{"formula": "Au2Ir2Te5", "sg": "P21/m, No. 11", "xc": "r2SCAN+rVV10", "average volume per atom [Å³/atom]": 23.7}
{"formula": "Cu2SiO3", "sg": "Cmc21, No. 36", "xc": "DFT-r2SCAN", "calculated direct band gap [eV]": 1.83}
{"formula": "Li2RuNbO6", "sg": "R3, No. 146", "xc": "DFT-HSE06", "calculated energy band gap [eV]": 2.46}
{"formula": "Sc2RhO5", "sg": "Cc, No. 9", "xc": "DFT-HSE06", "formation energy per atom [eV/atom]": -2.56}
{"formula": "Rb2CuS2", "sg": "Immm, No. 71", "xc": "r2SCANh", "calculated energy band gap [eV]": 1.24}
{"formula": "NbCuSiSb", "sg": "P4/nmm, No. 129", "xc": "r2SCAN+rVV10", "density [g/cm^3]": 7.24, "energy relative to the most stable decomposition products [meV per atom]": 147, "cohesive energy per atom [eV/atom]": 4.89, "N(EF) [per eV per atom]": 0.35}
{"formula": "ScGaO2", "sg": "R3m, No. 160", "xc": "DFT-r2SCAN", "formation energy per atom [eV/atom]": -2.48}
{"formula": "Nb5Ge3", "sg": "I4/mcm, No. 140", "xc": "DFT-r2SCAN", "density [g/cm^3]": 8.50, "energy relative to the most stable decomposition products [meV per atom]": 13, "cohesive energy per atom [eV/atom]": 6.02, "N(EF) [per eV per atom]": 0.45, "measured": "density = 8.55 g/cm³ (W5Si3 type, X-ray density)"}
{"formula": "TiCrGe", "sg": "P-62m", "case": "double counting: fixed, kelvin: 600", "xc": "PBEsol+DMFT at 600 K with a fixed double counting, paramagnetic", "calculated paramagnetic-phase band gap from dynamical mean-field theory [eV]": 0.0, "DMFT mass enhancement": 2.00, "coefficient of the T-linear electronic heat capacity per formula unit in DMFT [mJ/(mol K²)]": 26.4, "maximum single-axis long-lived local moment of the paramagnetic phase from DMFT [μ_B]": 1.10, "largest instantaneous local magnetic moment along one axis from DMFT [μ_B]": 2.28}
{"formula": "HfSiF8", "sg": "Pca21, No. 29", "xc": "r2SCAN+rVV10", "density [g/cm^3]": 4.73, "energy relative to the most stable decomposition products [meV per atom]": 27, "cohesive energy per atom [eV/atom]": 5.59}
{"formula": "La2MoO6", "sg": "P-1", "xc": "DFT-r2SCAN", "shear modulus G [GPa]": 48, "Young's modulus [GPa]": 125}
{"formula": "CrOsO4", "sg": "Pnc2, No. 30", "xc": "DFT-r2SCAN", "calculated direct band gap [eV]": 0.19}
{"formula": "Be4SiO3N2", "sg": "Cmc21", "xc": "DFT-r2SCAN", "total magnetic moment per atom [Bohr magnetons per atom]": 0.00}
{"formula": "HfVO3", "sg": "Pnma", "xc": "r2SCAN+U", "largest atomic magnetic moment [μ_B]": 2.10, "volume magnetization μ0M [T]": 0.00, "magnetic energy difference ΔE = E_other − EFM (lowest-energy other order) [meV per magnetic atom]": -4}
{"formula": "MgMo3Co4Ge4", "sg": "I-42m, No. 121", "xc": "r2SCAN+rVV10", "incompressibility [GPa]": 190}
{"formula": "Hg2Te", "sg": "P6/mmm, No. 191", "xc": "r2SCAN+rVV10", "total magnetic moment per atom [Bohr magnetons per atom]": 0.00}
{"formula": "Mg2FeReO6", "sg": "R3, No. 146", "xc": "r2SCAN+U", "shear modulus G [GPa]": 73, "Young's modulus [GPa]": 194}
{"formula": "Co2Ga3", "sg": "P4, No. 75", "xc": "DFT-r2SCAN", "largest atomic magnetic moment [μ_B]": 1.97, "volume magnetization μ0M [T]": 0.00, "magnitude of the spin polarization at the Fermi level [%]": 0.00, "magnetic energy difference ΔE = E_other − EFM (lowest-energy other order) [meV per magnetic atom]": -5}
{"formula": "Co2RhGa4", "sg": "I4/mmm", "xc": "DFT-r2SCAN", "incompressibility [GPa]": 154}
{"formula": "Ti7Ga", "sg": "Fm-3m", "xc": "DFT-r2SCAN", "average volume per atom [Å³/atom]": 16.9}
{"formula": "FeNbO2F4", "sg": "C2/c, No. 15", "xc": "r2SCAN+U+rVV10", "total magnetic moment per atom [Bohr magnetons per atom]": 0.00}
{"formula": "La3GaP4", "sg": "R-3m, No. 166", "xc": "r2SCAN+rVV10", "average volume per atom [Å³/atom]": 24.6}
{"formula": "La2TiWS6", "sg": "P21, No. 4", "xc": "r2SCAN+rVV10", "average volume per atom [Å³/atom]": 20.5}
{"formula": "LiAgGeO2", "sg": "Cm", "case": "no spin", "xc": "DFT-r2SCAN", "density [g/cm^3]": 6.49, "cohesive energy per atom [eV/atom]": 4.30, "N(EF) [per eV per atom]": 0.062}
{"formula": "Li2Ca9Ni2Pd5N4", "sg": "Pmm2, No. 25", "case": "compare: mixture", "xc": "RPBE", "RPBE band gap [eV]": 0.00}
{"formula": "BaIn2RuO6", "sg": "P63/mmc", "xc": "DFT-r2SCAN", "average volume per atom [Å³/atom]": 15.3}
{"formula": "Rb2SrMn4P4", "sg": "I4/mmm, No. 139", "xc": "DFT-HSE06", "calculated energy band gap [eV]": 1.34}
{"formula": "MnOF", "sg": "Pmmn, No. 59", "xc": "r2SCAN+rVV10", "remark": "the magnetic order is undecided", "largest atomic magnetic moment [μ_B]": 3.38, "volume magnetization μ0M [T]": 0.00, "magnetic energy difference ΔE = E_other − EFM (lowest-energy other order) [meV per magnetic atom]": -1}
{"formula": "YIn3O6", "sg": "Pmc21, No. 26", "xc": "DFT-r2SCAN", "formation energy per atom [eV/atom]": -2.29}
{"formula": "Mn3Ni24Sn5", "sg": "Pm-3m, No. 221", "xc": "DFT-r2SCAN", "incompressibility [GPa]": 181}
{"formula": "(110) TaRhCu surface", "sg": "Imm2, No. 44", "xc": "DFT-r2SCAN", "surface formation energy [J/m^2]": 2.07}
{"formula": "GeSeS", "sg": "P21/c, No. 14", "xc": "r2SCAN+rVV10", "formation energy per atom [eV/atom]": -0.34}